{"compound": "Ru₃Sc₃Ge₂Si", "space_group": "#189", "method": "r²SCAN", "phonon-limited basal-plane resistivity at 300 K [uOhm cm]": 982.0, "ρ_ph(300 K) along c [uOhm cm]": 29.42, "λ": 0.352, "electron MFP at 300 K [nm]": 3.755}